RhMgNa2F8 [No. 65] was studied in r2SCAN, where its N_v at 300 K equals 6.2e+20 cm⁻³, its VB1–VB2 splitting in the spin channel of the VBM equals 0.35 eV and its absolute energy difference between the majority- and minority-spin VBMs equals 0.34 eV.
Within r2SCAN+U, FeMn4O8 [No. 12] is found to have a N_v at 300 K of 2.1e+19 cm⁻³, a VB1–VB2 splitting in the spin channel of the VBM of 1.80 eV and an absolute energy difference between the majority- and minority-spin VBMs of 1.02 eV.
YFeSbO6 [P312] was studied in r2SCAN+U, where its N_v at 300 K equals 7.6e+19 cm⁻³, its VB1–VB2 splitting in the spin channel of the VBM equals 0.68 eV and its absolute energy difference between the majority- and minority-spin VBMs equals 0.59 eV.
RhK2Cl2F4 [No. 139] was studied in r2SCAN, where its N_v at 300 K equals 2.2e+20 cm⁻³, its VB1–VB2 splitting in the spin channel of the VBM equals 0.00 eV and its absolute energy difference between the majority- and minority-spin VBMs equals 0.23 eV.
NiAg2SrF6 [No. 14] was studied in r2SCAN+U, where its N_v at 300 K equals 8.1e+20 cm⁻³, its VB1–VB2 splitting in the spin channel of the VBM equals 0.00 eV and its absolute energy difference between the majority- and minority-spin VBMs equals 0.01 eV.
CuGd3GeS7 [No. 173] was studied in r2SCAN, where its N_v at 300 K equals 5.4e+19 cm⁻³, its VB1–VB2 splitting in the spin channel of the VBM equals 0.00 eV and its absolute energy difference between the majority- and minority-spin VBMs equals 0.04 eV.
Na4NiF6 [R-3c] was studied in r2SCAN+U, where its N_v at 300 K equals 5.6e+20 cm⁻³, its VB1–VB2 splitting in the spin channel of the VBM equals 0.00 eV and its absolute energy difference between the majority- and minority-spin VBMs equals 0.11 eV.
Within r2SCAN+rVV10, Fe2KRbSe4 [No. 5] is found to have a N_v at 300 K of 4.8e+19 cm⁻³, a VB1–VB2 splitting in the spin channel of the VBM of 0.26 eV and an absolute energy difference between the majority- and minority-spin VBMs of 0.02 eV.
MoVNbO6 [No. 15] was studied in r2SCAN+U, where its N_v at 300 K equals 1.5e+20 cm⁻³, its VB1–VB2 splitting in the spin channel of the VBM equals 0.06 eV and its absolute energy difference between the majority- and minority-spin VBMs equals 2.04 eV.
Within r2SCAN, CuPbK2F8 [No. 2] is found to have a N_v at 300 K of 1.1e+21 cm⁻³, a VB1–VB2 splitting in the spin channel of the VBM of 0.24 eV and an absolute energy difference between the majority- and minority-spin VBMs of 0.05 eV.
Within r2SCAN+U, CrSc2SbO8 [No. 65] is found to have a N_v at 300 K of 3.5e+19 cm⁻³, a VB1–VB2 splitting in the spin channel of the VBM of 0.50 eV and an absolute energy difference between the majority- and minority-spin VBMs of 0.11 eV.
Within r2SCAN+U, FeCoFrF6 [No. 74] is found to have a N_v at 300 K of 3.8e+20 cm⁻³, a VB1–VB2 splitting in the spin channel of the VBM of 0.00 eV and an absolute energy difference between the majority- and minority-spin VBMs of 0.48 eV.
Within r2SCAN, NH4GdP4O12 [No. 15] is found to have a N_v at 300 K of 1.1e+21 cm⁻³, a VB1–VB2 splitting in the spin channel of the VBM of 0.00 eV and an absolute energy difference between the majority- and minority-spin VBMs of 0.00 eV.
Within r2SCAN+U+rVV10, VTl2I4Br2 [No. 12] is found to have a N_v at 300 K of 6.5e+19 cm⁻³, a VB1–VB2 splitting in the spin channel of the VBM of 0.12 eV and an absolute energy difference between the majority- and minority-spin VBMs of 0.04 eV.
Mn4FrO8 [No. 12] was studied in r2SCAN+U, where its N_v at 300 K equals 3.3e+19 cm⁻³, its VB1–VB2 splitting in the spin channel of the VBM equals 2.27 eV and its absolute energy difference between the majority- and minority-spin VBMs equals 2.12 eV.
AgAl2O7B2 [No. 5] was studied in r2SCAN, where its N_v at 300 K equals 2.4e+20 cm⁻³, its VB1–VB2 splitting in the spin channel of the VBM equals 0.06 eV and its absolute energy difference between the majority- and minority-spin VBMs equals 0.01 eV.